First-principles data

## alpha-cristobalite SiO2, pressure: 2.5 GPa
LDA results
electron effective mass m*: 0.49 m_e
experiment: SiO2 (amorphous): electron mass = 0.5 m_e (film, tunnelling effective mass, thermally grown thin oxide, Fowler-Nordheim tunnelling)

## Sn3S4Se2 (space group P3m1)
LAK results
electron effective mass m*: 0.37 m_e

## InVO4 (space group I4_1/a), -1.5% uniaxial deformation along [110]
PBEsol results
electron effective mass m*: 1.12 m_e

## GeC3O8 (space group C2), +4.5% equibiaxial strain in (001)
optB88-vdW results
electron effective mass m*: 0.88 m_e

## B5P3As2 (space group R3m), +3% equibiaxial strain in (0001)
LDA results
electron effective mass m*: 0.35 m_e

## ordered Rb0.4K0.6Cl (space group C2/m), -1.2% equibiaxial strain in (010)
WC results
electron effective mass m*: 0.38 m_e

## Ca2Zn3Se2Te3 (space group R3m)
r2SCAN results
electron effective mass m*: 0.19 m_e

## ordered Sr0.5Ca0.5TiO3 (space group P4mm), +1.2% equibiaxial strain in (001)
PBEsol results
remark: doubtful
electron effective mass m*: 0.59 m_e